First-principles data

When Fe_Pt (12-fold site) in tetragonal HgPPt₅ (P4/mmm) (substitution level 1/20) is calculated with r²SCAN, the substitution energy is 0.3 eV.
We ran MACE-MPA-0 (machine-learned potential) on the (100) surface of Sn2SSe (Pmn21) (8.2 Å film) and found that its surface energy is 0.3 J/m2.